{"formula": "C–O bond cleavage in chemisorbed CO, leaving C and O adatoms on Ru(10-15)", "xc": "harmonic transition-state theory on rev-vdW-DF2", "remark": "this method missed its lab check on barriers", "log10 k_fwd (s⁻¹) at 200 °C": 3.5, "log10 k_fwd (s⁻¹) at 300 °C": 5.1, "log10 k_fwd (s⁻¹) at 400 °C": 6.2, "300 °C reverse rate constant per site at unit coverages, log10(k/s⁻¹)": 2.0, "log10 of the reactive sticking coefficient at 300 °C": 0.0}
{"formula": "transfer of the cyclic CCHCHCHCHCH ligand from adsorbed Mo(cyclo[CCHCHCHCHCH])(C6H6) to the Mo(111) surface, giving Mo(C6H6)* and cyclo[CCHCHCHCHCH]*", "xc": "harmonic transition-state theory on rev-vdW-DF2", "remark": "this method missed its lab check on barriers", "log10 k_fwd (s⁻¹) at 200 °C": 11.1, "log10 k_fwd (s⁻¹) at 300 °C": 11.3, "log10 k_fwd (s⁻¹) at 400 °C": 11.5, "300 °C reverse rate constant per site at unit coverages, log10(k/s⁻¹)": 9.3}